Simulation summary

1. thorium nitride chloride (ThNCl) [P4/nmm, No. 129]: r2SCAN meta-GGA G-modulus 44.8 GPa, elastic modulus (E) 115 GPa